Simulation summary

InGa2AlS6 [C2/c], neutral In-on-Al antisite, 40-atom cell
functional: DD-r2SCANH
calculated widest gap near the Fermi level: 2.733 eV
calculated gap between filled and empty levels: 2.733 eV

RbK3Na2As2 [P3m1, no. 156], neutral antisite Na on the K sublattice (Na(K)) (next to 4 As, 3 K, 3 Na and 1 Rb), 32-atom supercell
functional: DSH
calculated widest gap near the Fermi level: 1.112 eV
calculated gap between filled and empty levels: 1.112 eV

Ga2AlP3 [Cm], neutral P vacancy (site 3 of 6), 36-atom cell
functional: HSE06
remark: doubtful: a missing or small moment may come from starting with too little spin, or none
calculated widest gap near the Fermi level: 1.494 eV
calculated gap between filled and empty levels: 0.000 eV
net spin moment of the cell: 0.000 μB
largest spin moment on one atom: 0.000 μB

CsCaHF2 [P4/mmm], Bi substituting for Ca, 1 in 6
functional: BEEF-vdW
calculated widest gap near the Fermi level: 1.659 eV
calculated gap between filled and empty levels: 0.677 eV

In3AlP3Sb [Pm, no. 6]
functional: revPBE0
calculated widest gap near the Fermi level: 1.260 eV
calculated gap between filled and empty levels: 1.260 eV

Mg3Cd3S4Te2 [Pm, no. 6]
functional: DD-PBE0
calculated widest gap near the Fermi level: 2.161 eV
calculated gap between filled and empty levels: 2.161 eV

NaLi2AsO4 [Pmn21, no. 31]
functional: evGW@r2SCAN
calculated widest gap near the Fermi level: 8.325 eV
calculated gap between filled and empty levels: 8.325 eV

GaAl7N7As [Pm, no. 6]
functional: r2SCAN0
remark: doubtful
calculated widest gap near the Fermi level: 1.637 eV

CuCrO2 [Cmcm, no. 63], Cd substituting for Cu (Cd(Cu)), 1 of 8 replaced
functional: MS1
remark: doubtful: the moment doesn't fit the electron count, so bands are partly filled on this k-mesh
calculated widest gap near the Fermi level: 0.843 eV
calculated gap between filled and empty levels: 0.000 eV
experimental value: undoped CuCrO2 (R-3m): band gap 3.2 eV

NaLa2NbO6 [R3, no. 146]
functional: HSE12
calculated widest gap near the Fermi level: 5.852 eV
calculated gap between filled and empty levels: 5.852 eV

BaTiP2S8 [P-3, no. 147], Si substituting for P (Si(P)), 1 of 6 replaced
functional: vdW-DF-cx
calculated widest gap near the Fermi level: 0.870 eV
calculated gap between filled and empty levels: 0.000 eV

Cs2SrCdCl6 [Fm-3m, no. 225], neutral vacancy on the Cl sublattice (V(Cl)), 30-atom supercell
functional: DD-r2SCANH
calculated widest gap near the Fermi level: 3.059 eV
calculated gap between filled and empty levels: 2.792 eV
net spin moment of the cell: 1 μB
largest spin moment on one atom: 0.275 μB

RaSr2S3 [P-3m1, no. 164], neutral vacancy on the S sublattice (V(S)) (next to 6 Sr), 24-atom supercell
functional: HSE06
calculated widest gap near the Fermi level: 2.504 eV
calculated gap between filled and empty levels: 0.445 eV
net spin moment of the cell: 0.000 μB
largest spin moment on one atom: 0.000 μB

In3AlAs4 [P-4m2, no. 115]
functional: HISS
calculated widest gap near the Fermi level: 1.341 eV
calculated gap between filled and empty levels: 1.341 eV

AuAsO3 [C2/m, no. 12]
functional: HISS
calculated widest gap near the Fermi level: 1.082 eV
calculated gap between filled and empty levels: 1.082 eV

WMo3S2Se6 [Pm], neutral Mo vacancy (site 3 of 3), 24-atom cell
functional: r2SCAN50
remark: doubtful: the cell, or its vacuum, may be too small for this result
calculated widest gap near the Fermi level: 1.929 eV
calculated gap between filled and empty levels: 1.929 eV

Tl3FeCl5 [Fmmm], Cd substituting for Tl (9-fold site), 1 in 12
functional: HSE06
remark: doubtful
calculated widest gap near the Fermi level: 2.277 eV

wurtzite MgTe, Ir substituting for Mg (Ir(Mg)), 6.25% Ir doping
functional: LAK
calculated widest gap near the Fermi level: 1.311 eV
calculated gap between filled and empty levels: 1.311 eV
experimental value: undoped MgTe (β, wurtzite, P63mc): band gap 3.49 eV (direct)

Ni2GeO4 [Fd-3m, no. 227], Si substituting for Ni (Si(Ni)), 1 of 8 replaced
functional: evGW0@r2SCAN
calculated widest gap near the Fermi level: 2.095 eV
calculated gap between filled and empty levels: 2.095 eV

HgZnTe2 [P1, no. 1], neutral vacancy on the Hg sublattice (V(Hg)) (site 2 of 3), 24-atom supercell
functional: PBEsol
calculated widest gap near the Fermi level: 0.421 eV
calculated gap between filled and empty levels: 0.000 eV

Ca2CdO3 [P-3m1], F substituting for O (next to 3 Ca and 3 Cd), 1 in 12
functional: AM05
calculated widest gap near the Fermi level: 1.884 eV
calculated gap between filled and empty levels: 0.000 eV

Ga9Al6P3As10Te2 [P1], far pair
functional: BEEF-vdW
calculated widest gap near the Fermi level: 1.004 eV
calculated gap between filled and empty levels: 0.000 eV

ScSbO4 [I41md], neutral Sc-on-Sb antisite, 24-atom cell
functional: vdW-DF-cx
calculated widest gap near the Fermi level: 1.776 eV
calculated gap between filled and empty levels: 0.000 eV

kusachiite (Bi2CuO4), Sb substituting for Bi (Sb(Bi)), 1 of 8 replaced
functional: HSE06
remark: not the ground state
calculated widest gap near the Fermi level: 2.468 eV
calculated gap between filled and empty levels: 2.468 eV
net spin moment of the cell: 4 μB
largest spin moment on one atom: 0.715 μB
experimental value: Bi2CuO4 (P4/ncc): band gap 1.8 eV (p-type)